HfPtGe2 (space group Pmn21), (100) surface, 7.7 Å film; r2SCAN meta-GGA; workfunction 4.45 eV
MoPt2-type VPt₂, (110) facet, 8.9 Å film; r2SCAN meta-GGA; workfunction 5.19 eV
Bi2TeSe (space group R-3m), (11-20) surface, 9.4 Å film; GGA-PBEsol; workfunction 3.91 eV
ScBiSb2Te6, Cd substituting for Sb (site 1 of 2) in a sheet, 1 in 4; GGA-PBE (remark: doubtful); workfunction 4.97 eV
antimony tritelluride (Sb₂Te₃), neutral Sb vacancy (VSb) in a sheet, 35-atom cell; GGA-PBE (remark: doubtful); workfunction 5.03 eV
Au₂AgSn (space group Cmcm), (001) facet, 4.9 Å film; DFT-LDA; workfunction 4.87 eV
zirconium monosulfide (ZrS) (space group P4/nmm), (110) facet, 10.2 Å film; RPBE; workfunction 2.88 eV
dinickel boride (Ni₂B) (space group I4/mcm), (100) facet, 9.9 Å film; GGA-PBEsol; workfunction 4.25 eV
Co, (0001) film, about 8 Å thick, with Cu for the outermost Co; GGA-PBE; workfunction 4.94 eV
Fe2PCl, Si substituting for P in a sheet, 25% Si; GGA-PBEsol (remark: doubtful); workfunction 5.24 eV
GeSb₂SeTe₃, Te-site As (AsTe) (next to 3 Sb) in a sheet, 1 in 12; GGA-PBEsol (remark: doubtful); workfunction 4.95 eV
Ce2NAs, (11-20) film, about 8 Å thick (on the ordered crystal's own axes), with La for the outermost Ce; GGA-PBEsol; workfunction 2.42 eV
ZrTa₂C₃ (space group P3̄m1), (101̄0) facet, 5.5 Å film; GGA-PBEsol; workfunction 4.56 eV
TiGe (space group P6₃/mmc), (0001) facet, 15.2 Å film; GGA-PBEsol; workfunction 4.65 eV
RhNiAs (space group P4/nmm), (100) facet, 7.1 Å film; DFT-LDA; workfunction 4.83 eV
niobium mononitride (NbN), thin (112̄0)-oriented layer, about 8 Å thick; r²SCAN+SOC; workfunction 3.93 eV
β1-NiZn (space group P4/mmm), (110) facet, 5.7 Å film; r2SCAN meta-GGA; workfunction 4.58 eV
D019 Ti₃In, (0001) facet, 7.1 Å film; GGA-PBEsol; workfunction 4.26 eV
HfZr₂Se₅Te (space group Cm), two-dimensional crystal, 2 layers; PBE+rVV10L (remark: doubtful); workfunction 5.10 eV
Hf₃TaS₃Se₅ (space group Pm), two-dimensional crystal, 2 layers; PBE+D3(BJ); workfunction 5.10 eV
CoNiGeSi (space group P4mm), (110) facet, 8.9 Å film; optB88-vdW; workfunction 4.73 eV
TiWRu2 (space group P4/mmm), (110) surface, 6.3 Å film; GGA-PBE; workfunction 4.55 eV
CoAg2Sn2 (space group P-6m2), (11-20) surface, 6.6 Å film; GGA-PBEsol; workfunction 4.51 eV
OsSb2, (100) film, about 9 Å thick; DFT-LDA; workfunction 4.84 eV